First-principles data

formula  space group  system  functional  density of states within about 0.4 eV of the Fermi energy [states/eV per atom]
hexagonal tungsten nitride W₂N  P6₃/mmc, #194  neutral V_N defect, 24 atoms per supercell  HISS  0.463